DFT results

## HfPtS2 (R-3m, no. 166)
GGA-PBEsol results
atomic volume: 19 Å3/atom

## GaAlO2 (R-3m), +2.4% uniaxial strain along [1-100]
HSE results
atomic volume: 10 Å3/atom

## CdZn2S3 (R3m, no. 160)
MACE-MPA-0 (machine-learned potential) results
atomic volume: 22 Å3/atom

## W8NbMo (P-1, no. 2), -4.5% biaxial strain in the (001) plane
r²SCAN results
atomic volume: 15 Å3/atom

## RbHI2 (I4/mcm, no. 140)
r²SCAN results
atomic volume: 38 Å3/atom

## Sc3HfTi2P6 (C2/m, no. 12)
HSE results
atomic volume: 17 Å3/atom

## GaO (Immm, no. 71), +4.5% biaxial strain in the (001) plane
GFN1-xTB (tight binding) results
remark: doubtful: it relaxed to a cell whose proportions differ from the given one's by over 8%
atomic volume: 15 Å3/atom

## MnNiF6 (R-3)
GGA-PBEsol results
atomic volume: 12 Å3/atom